Within RPBE on r²SCAN geometries, a recoiling O atom in InGaZnO4 (layered, Ga/Zn-ordered structure, axes b < a < c, bonded to 1 Ga and 3 In, 182-atom cell at 0 K, kicked about 3° off [010], 43° from pointing at a bonded neighbour, on a line that passes 0.2 Å from the O atom 3.3 Å ahead, one trajectory after a recoil of 15.7 eV) (remark: not checked against measurements; may be off, as a trajectory didn't conserve energy well; may depend on the k-points and the cell's size) is found to have a potential energy over the perfect crystal's (at the trajectory's highest frame) of 11.70 eV.